DFT results

Rh2CoGa (Fm-3m), transition: Curie
functional: PBE linear response, mean field
T_C^MFA (linear response): 780 K